Simulation summary

According to r²SCAN+D3(BJ), ScV<sub>3</sub>O<sub>4</sub>Br<sub>4</sub> (Fmm2, no. 42) has a highest Γ-point phonon frequency of the simulation cell of 669.2 cm^-1, a maximum site-projected spin moment of 1.653 μB and an energy of mixing ΔE<sub>mix</sub> (reference states: ScOBr and VOBr, both in space group Pmmn) of 5.820 meV per atom.